Computed values

* amorphous InGaO_x (In/Ga = 1/2), Ga atom (bonded to 4 O; 3.13 Å from the defect) at an O vacancy holding two H (charge +2; as one H on metal and a hydroxyl; the missing O was bonded to 3 Ga; nearest metals Ga at 1.8 Å, Ga at 2.3 Å, Ga at 2.7 Å, Ga at 3.0 Å and Ga at 3.0 Å): DFT-r2SCAN (remark: not checked against measurements; a learned potential made the glass; without the cell's charged background, about 0.2 eV higher per unit of positive charge; with the core hole its sign may differ) initial-state contribution to the Ga 1s binding energy shift from the average over Ga atoms in the defect-free film 0.28 eV, Ga 1s binding energy shift in the initial-state approximation, relative to the same atom without the defect 0.03 eV
* am-Ga2O3, Ga atom (bonded to 4 O; 3.40 Å from the defect) at an O vacancy holding one H (charge +1; as H on metal; the missing O was bonded to 3 Ga; nearest metals Ga at 1.9 Å, Ga at 2.2 Å, Ga at 2.6 Å, Ga at 2.7 Å and Ga at 2.9 Å): DFT-r2SCAN (remark: not checked against measurements; a learned potential made the glass; without the cell's charged background, about 0.2 eV higher per unit of positive charge; with the core hole its sign may differ) initial-state contribution to the Ga 1s binding energy shift from the average over Ga atoms in the defect-free film 0.18 eV, Ga 1s binding energy shift in the initial-state approximation, relative to the same atom without the defect 0.07 eV
* amorphous GaZnO_x (Ga/Zn = 5/1), Ga atom (bonded to 5 O; 2.82 Å from the defect) at interstitial H (charge -1; as a hydroxyl; nearest metals Zn at 2.5 Å, Ga at 2.5 Å, Ga at 2.5 Å, Ga at 2.6 Å and Ga at 2.8 Å): DFT-r2SCAN (remark: not checked against measurements; a learned potential made the glass; metals trap two of the electrons; includes a lasting rearrangement of the glass; without the cell's charged background, about 0.2 eV higher per unit of positive charge; with the core hole its sign may differ) initial-state contribution to the Ga 1s binding energy shift from the average over Ga atoms in the defect-free film -0.20 eV, Ga 1s binding energy shift in the initial-state approximation, relative to the same atom without the defect 0.13 eV
* amorphous GaZnO_x (Ga/Zn = 2/1), Ga atom (bonded to 4 O; 3.08 Å from the defect) at an O vacancy holding two H (charge 0; as two H on metals; the missing O was bonded to 2 Ga and 2 Zn; nearest metals Zn at 1.7 Å, Ga at 2.0 Å, Ga at 2.2 Å, Zn at 2.4 Å and Zn at 3.5 Å): DFT-r2SCAN (remark: not checked against measurements; a learned potential made the glass; with the core hole its sign may differ) initial-state contribution to the Ga 1s binding energy shift from the average over Ga atoms in the defect-free film 0.24 eV, Ga 1s binding energy shift in the initial-state approximation, relative to the same atom without the defect -0.07 eV